## H/Ru(0001) (1 ML, fcc hollow), surface Ru atom (bonded to 3 H and 9 Ru, and to Br of the adsorbate; 0.1 Å above the adsorbate-free surface's top heavy atom) beside reacted Br2 (split into 2 × Br (on Ru)), at a coverage of 0.99/nm²
PBEsol ΔSCF on r2SCAN+rVV10 geometries results
remark: other products may be lower
core-level Ru 3d5/2 binding energy (from the Fermi level, calibrated to one measured line): 279.94 eV
core-level Ru 3d5/2 binding-energy shift (relative to the substrate's own line): -0.06 eV